Computed values

- amorphous 2:3:1 indium-gallium-zinc oxide, O atom (bonded to 1 In, 2 Ga and 1 Zn; to 1 In, 1 Ga and 1 Zn without the defect; 3.16 Å from the defect) at interstitial H (charge -1; as a hydroxyl; nearest metals Ga at 2.4 Å, Zn at 2.6 Å, In at 2.8 Å, Ga at 3.0 Å and Ga at 3.1 Å): LAK on r2SCAN geometries (remark: such values missed their lab check; a learned potential made the glass; metals trap two of the electrons, and in HSE06 such forms are almost never as stable as charge +1; includes a lasting rearrangement of the glass) electric quadrupole coupling constant C_Q of the O-17 nucleus 3.08 MHz